Calculated properties

| Crystal | Functional | Remark | Result |
|---|---|---|---|
| a single Mg adatom at a B step (with a triangular microfacet) of Ag(111) | transition-state theory on r²SCAN+rVV10 | this method missed its lab check on barriers; the prefactor is assumed, and may be tenfold off; only a scale, as the barrier is under 3 kT | k_ex,down per path (T = 250 °C) 1.5e+11 s⁻¹; k_ex,down per path (T = 400 °C) 2.7e+11 s⁻¹ |
| isolated Zn adatom at the A step of stepped Al(111) (square microfacet) | transition-state theory on PBEsol with r²SCAN+rVV10's prefactor | the same calculation in r2SCAN+rVV10 missed its lab check on barriers; the prefactor is assumed, and may be tenfold off; only a scale, as the barrier is under 3 kT | k_ex,down per path (T = 25 °C) 1.1e+12 s⁻¹; k_ex,down per path (T = 100 °C) 1.2e+12 s⁻¹; k_ex,down per path (T = 250 °C) 1.3e+12 s⁻¹; k_ex,down per path (T = 400 °C) 1.3e+12 s⁻¹ |
| isolated Co adatom at the A step of stepped Rh(111) (square microfacet) | transition-state theory on RPBE with PBEsol's prefactor | the same calculation in r2SCAN+rVV10 missed its lab check on barriers; the prefactor is assumed, and may be tenfold off | k_ex,down per path (T = 25 °C) 140000 s⁻¹; k_ex,down per path (T = 100 °C) 4.1e+06 s⁻¹; k_ex,down per path (T = 250 °C) 2e+08 s⁻¹; k_ex,down per path (T = 400 °C) 1.7e+09 s⁻¹ |
| isolated Sn adatom at the A step of stepped Re(0001) (square microfacet) | transition-state theory on r²SCAN+rVV10 | this method missed its lab check on barriers; the prefactor is assumed, and may be tenfold off | k_ex,down per path (T = 25 °C) 1200 s⁻¹; k_ex,down per path (T = 100 °C) 74000 s⁻¹; k_ex,down per path (T = 250 °C) 8.4e+06 s⁻¹; k_ex,down per path (T = 400 °C) 1.2e+08 s⁻¹ |
| a single Fe adatom at a close-packed step of V(110) | transition-state theory on r²SCAN+rVV10 with PBEsol's prefactor | this method missed its lab check on barriers; the adatom is metastable, as it's lower once it enters or rearranges the surface; functionals disagree on its spin; the prefactor is assumed, and may be tenfold off | k_ex,down per path (T = 25 °C) 1.1e+07 s⁻¹; k_ex,down per path (T = 100 °C) 1.4e+08 s⁻¹; k_ex,down per path (T = 250 °C) 2.5e+09 s⁻¹; k_ex,down per path (T = 400 °C) 1.3e+10 s⁻¹ |
| isolated Ag adatom at the A step of stepped Hf(0001) (square microfacet) | transition-state theory on RPBE with PBEsol's prefactor | the same calculation in r2SCAN+rVV10 missed its lab check on barriers; the slab's magnetism may be an artefact; the prefactor is assumed, and may be tenfold off | k_ex,down per path (T = 25 °C) 1.6e-08 s⁻¹; k_ex,down per path (T = 100 °C) 0.00016 s⁻¹; k_ex,down per path (T = 250 °C) 6.1 s⁻¹; k_ex,down per path (T = 400 °C) 2100 s⁻¹ |
| Pd self-adatom at a close-packed step on Pd(100) | transition-state theory on PBEsol | the same calculation in r2SCAN+rVV10 missed its lab check on barriers; the prefactor is assumed, and may be tenfold off | k_ex,down per path (T = 25 °C) 0.00083 s⁻¹; k_ex,down per path (T = 100 °C) 1.1 s⁻¹; k_ex,down per path (T = 250 °C) 4000 s⁻¹; k_ex,down per path (T = 400 °C) 370000 s⁻¹ |